Computed values

We ran r2SCAN+rVV10 on C₁₂H₁₅CuN₃O₅ [P1̄, #2] and found that its formation energy from the elements is -0.35 eV/atom.
When Sr₂PdAuAs₂ [P6̄m2, #187] is calculated with r2SCAN meta-GGA, the formation energy from the elements is -1.08 eV/atom.
When CsYP₂S₇ [P2₁/c, #14] is calculated with r2SCAN+rVV10, the formation energy from the elements is -1.09 eV/atom.
When C₁₂H₁₁N₅O [P2₁, #4] is calculated with r2SCAN+rVV10, the formation energy from the elements is 0.01 eV/atom.